Calculations on a complex of a Sr-for-Hf substitution and a Sr-for-Hf substitution (Sr_Hf–Sr_Hf) in ferroelectric orthorhombic hafnium oxide (charge 0, spin 1, about C1 symmetry, nucleus: Sr with 8 O at 2.32 to 3.02 Å, part of the defect, 2.32 Å from the atom with the most spin) with r²SCAN on HSE06 geometries (remark: the electron may be partly the host's own) yield a ⁸⁷Sr QCC (eQV_zz/h) of 49.9 MHz and an atomic spin population (Voronoi partitioning) of 0.028 electrons.
With PBEsol on HSE06 geometries, we obtain for an Ag-for-Ti substitution (Ag_Ti) in tetragonal strontium titanate [I4/mcm] (charge -1, spin 1, about C1 symmetry, nucleus: Sr with 12 O at 2.60 to 2.98 Å, 3.37 Å from the atom with the most spin, mean of 4 alike) (remark: some of the distortion may be the host's own) a ⁸⁷Sr QCC (eQV_zz/h) of -7.79 MHz and an atomic spin population (Voronoi partitioning) of -0.002 electrons.